Calculated properties

formula	case	theory	remark	stepwise reaction energy per added molecule for a coverage increase from 0 to 0.8 molecules/nm² [eV]
amorphous HfO₂ surface bearing 6.7 OH groups per nm²	inhibitor layer of FC6H4NH2 (bound by FC6H4NH2 + OH* → C6H5NF* + H2O), 1.19 nm² cell	optB88-vdW//r2SCAN+rVV10	r2SCAN+rVV10 missed its lab check on layers' densities and losses; one patch of a glass that a learned potential made	0.24